{"formula": "wurtzite-stannite copper zinc silicon selenide", "case": "silver substituting for copper, 1 in 8", "xc": "DFT-PBEsol", "calculated width of the largest electronic gap close to EF [eV]": 0.452, "calculated HOMO-LUMO gap [eV]": 0.452, "measured": "undoped Cu2ZnSiSe4 (wurtz-stannite, Pmn21): band gap 2.2 eV (300 K, indirect)"}
{"formula": "ScPt4Al3", "sg": "R-3m", "xc": "DFT-HSE06", "DOS within ~0.4 eV of EF [states/eV per atom]": 0.255}
{"formula": "Rh2O3(II)-type ferric oxide", "sg": "Pbcn", "xc": "DFT (LDA)", "DOS within ~0.4 eV of EF [states/eV per atom]": 1.410, "spin polarization P close to the Fermi level [%]": -32.62, "max. atomic spin moment ms [μB]": 3.002, "measured": "Fe2O3 (α, corundum, R-3c): ordered moment 5 μB (for Fe, approximate, neutron diffraction)"}
{"formula": "RuCu3Al4", "sg": "P4/mmm", "case": "neutral copper on the ruthenium site, 32-atom cell, from the pure elements", "xc": "vdW-DF-cx", "remark": "doubtful: it includes the strain energy of another functional's geometry", "defect formation energy [eV]": 0.9}
{"formula": "HfNbMn2", "sg": "Fm-3m", "case": "(110) surface, 4.3 Å film", "xc": "mBEEF", "net spin moment [Bohr magnetons per atom]": 1.0}
{"formula": "Ti5Ru", "sg": "P4/mmm", "xc": "DFT-PBEsol", "DOS within ~0.2 eV of EF [states/eV per atom]": 1.374, "G_VRH [GPa]": 61.18, "aggregate Young's modulus Y (VRH) [GPa]": 160.0, "C11 [GPa]": 255.7, "C12 [GPa]": 79.08, "C13 [GPa]": 106.1}
{"formula": "YSc2Pd4Zn", "sg": "R-3m", "case": "indium substituting for zinc, 1 in 4", "xc": "r2SCAN+rVV10", "substitutional energy [eV]": -0.3}
{"formula": "Ti8Al(001) surface", "sg": "I4/mmm", "case": "7.9 Å film", "xc": "EAM (force field)", "specific surface energy [J/m^2]": 1.3}